r²SCAN predicts that Ta6CrRh (space group I4/mmm) has a C_abs/V of a small sphere in water (400–700 nm) of 13 μm²/μm³ and a C_abs/V of a small sphere in water (700–1350 nm) of 3.7 μm²/μm³.
r²SCAN predicts that Ca5Pd4Zn (space group P4/mmm) has a C_abs/V of a small sphere in water (400–700 nm) of 42 μm²/μm³ and a C_abs/V of a small sphere in water (700–1350 nm) of 3.1 μm²/μm³.
r²SCAN predicts that Rh5Zn6Ga (space group Immm) has a C_abs/V of a small sphere in water (400–700 nm) of 19 μm²/μm³ and a C_abs/V of a small sphere in water (700–1350 nm) of 4.9 μm²/μm³.
r²SCAN predicts that Mg3Ag6In2 (space group C2/m) has a C_abs/V of a small sphere in water (400–700 nm) of 12 μm²/μm³ and a C_abs/V of a small sphere in water (700–1350 nm) of 4.4 μm²/μm³.
r²SCAN gives MoNiP (space group P-62m) a C_abs/V of a small sphere in water (400–700 nm) of 11 μm²/μm³ and a C_abs/V of a small sphere in water (700–1350 nm) of 4.1 μm²/μm³.
r²SCAN gives Y4IrPd3 (space group P4/mmm) a C_abs/V of a small sphere in water (400–700 nm) of 29 μm²/μm³ and a C_abs/V of a small sphere in water (700–1350 nm) of 7.2 μm²/μm³.
r2SCAN+rVV10 predicts that Ba2Ag4SnSb3 (space group P-4m2) has a C_abs/V of a small sphere in water (400–700 nm) of 15 μm²/μm³ and a C_abs/V of a small sphere in water (700–1350 nm) of 9.3 μm²/μm³.
r²SCAN gives Ca2Ag3InGa4 (space group P-4m2) a C_abs/V of a small sphere in water (400–700 nm) of 23 μm²/μm³ and a C_abs/V of a small sphere in water (700–1350 nm) of 4.6 μm²/μm³.
r²SCAN predicts that CrNi5Pd2 (space group I4/mmm) has a C_abs/V of a small sphere in water (400–700 nm) of 13 μm²/μm³ and a C_abs/V of a small sphere in water (700–1350 nm) of 2.8 μm²/μm³.
r²SCAN gives YMg3Pd12 (space group P4/mmm) a C_abs/V of a small sphere in water (400–700 nm) of 17 μm²/μm³ and a C_abs/V of a small sphere in water (700–1350 nm) of 6.7 μm²/μm³.
r²SCAN gives V4AlSiC2 (space group P-6m2) a C_abs/V of a small sphere in water (400–700 nm) of 13 μm²/μm³ and a C_abs/V of a small sphere in water (700–1350 nm) of 5.5 μm²/μm³.
r²SCAN predicts that Ti5TaIr6 (space group Immm) has a C_abs/V of a small sphere in water (400–700 nm) of 8.0 μm²/μm³ and a C_abs/V of a small sphere in water (700–1350 nm) of 3.3 μm²/μm³.
r²SCAN gives Sc4Pd2Pt3 (space group C2/m) a C_abs/V of a small sphere in water (400–700 nm) of 18 μm²/μm³ and a C_abs/V of a small sphere in water (700–1350 nm) of 6.7 μm²/μm³.
r²SCAN gives YNiPdGe2 (space group I-4m2) a C_abs/V of a small sphere in water (400–700 nm) of 21 μm²/μm³ and a C_abs/V of a small sphere in water (700–1350 nm) of 7.6 μm²/μm³.
r²SCAN predicts that BaSrAgGe3 (space group Fmmm) has a C_abs/V of a small sphere in water (400–700 nm) of 13 μm²/μm³ and a C_abs/V of a small sphere in water (700–1350 nm) of 5.4 μm²/μm³.
r²SCAN predicts that HfMnZn4 (space group F-43m) has a C_abs/V of a small sphere in water (400–700 nm) of 16 μm²/μm³ and a C_abs/V of a small sphere in water (700–1350 nm) of 4.5 μm²/μm³.
r²SCAN predicts that Pd8AuIn2 (space group C2/m) has a C_abs/V of a small sphere in water (400–700 nm) of 20 μm²/μm³ and a C_abs/V of a small sphere in water (700–1350 nm) of 4.8 μm²/μm³.
r²SCAN predicts that Zr6CO2N3 (space group C2/m) has a C_abs/V of a small sphere in water (400–700 nm) of 37 μm²/μm³ and a C_abs/V of a small sphere in water (700–1350 nm) of 2.6 μm²/μm³.
r²SCAN predicts that CaCu6Al5 (space group Fddd) has a C_abs/V of a small sphere in water (400–700 nm) of 13 μm²/μm³ and a C_abs/V of a small sphere in water (700–1350 nm) of 4.2 μm²/μm³.
r²SCAN gives AmMg3P3 (space group P63/mmc) a C_abs/V of a small sphere in water (400–700 nm) of 6.3 μm²/μm³ and a C_abs/V of a small sphere in water (700–1350 nm) of 6.1 μm²/μm³.
r²SCAN gives ScZr3P4 (space group P2/c) a C_abs/V of a small sphere in water (400–700 nm) of 17 μm²/μm³ and a C_abs/V of a small sphere in water (700–1350 nm) of 12 μm²/μm³.
r²SCAN predicts that ZrAgZn (space group C2/m) has a C_abs/V of a small sphere in water (400–700 nm) of 17 μm²/μm³ and a C_abs/V of a small sphere in water (700–1350 nm) of 5.3 μm²/μm³.
r²SCAN gives SrAu2In5 (space group Immm) a C_abs/V of a small sphere in water (400–700 nm) of 11 μm²/μm³ and a C_abs/V of a small sphere in water (700–1350 nm) of 3.1 μm²/μm³.
r²SCAN gives YCuGa (space group P-6m2) a C_abs/V of a small sphere in water (400–700 nm) of 27 μm²/μm³ and a C_abs/V of a small sphere in water (700–1350 nm) of 7.0 μm²/μm³.
r²SCAN gives VCr (space group Pm-3m) a C_abs/V of a small sphere in water (400–700 nm) of 6.2 μm²/μm³ and a C_abs/V of a small sphere in water (700–1350 nm) of 6.7 μm²/μm³.
r2SCAN+rVV10 gives GaSb4Te7 (space group P-3m1) a C_abs/V of a small sphere in water (400–700 nm) of 7.1 μm²/μm³ and a C_abs/V of a small sphere in water (700–1350 nm) of 2.0 μm²/μm³.
r2SCAN+rVV10 gives CaBi2Cu2O4Te2 (space group I4/mmm) a C_abs/V of a small sphere in water (400–700 nm) of 5.0 μm²/μm³ and a C_abs/V of a small sphere in water (700–1350 nm) of 22 μm²/μm³.
r²SCAN gives CaAu10Sn (space group Pmmm) a C_abs/V of a small sphere in water (400–700 nm) of 24 μm²/μm³ and a C_abs/V of a small sphere in water (700–1350 nm) of 4.1 μm²/μm³.
r²SCAN gives Y2IrPdAl4 (space group Amm2) a C_abs/V of a small sphere in water (400–700 nm) of 19 μm²/μm³ and a C_abs/V of a small sphere in water (700–1350 nm) of 5.9 μm²/μm³.
r²SCAN gives La2Pt3AuSi4 (space group P-4m2) a C_abs/V of a small sphere in water (400–700 nm) of 18 μm²/μm³ and a C_abs/V of a small sphere in water (700–1350 nm) of 8.2 μm²/μm³.
r²SCAN predicts that YCuZn (space group Pnma) has a C_abs/V of a small sphere in water (400–700 nm) of 27 μm²/μm³ and a C_abs/V of a small sphere in water (700–1350 nm) of 4.1 μm²/μm³.
r²SCAN gives Sc2Ni3Si5 (space group Ibam) a C_abs/V of a small sphere in water (400–700 nm) of 13 μm²/μm³ and a C_abs/V of a small sphere in water (700–1350 nm) of 5.3 μm²/μm³.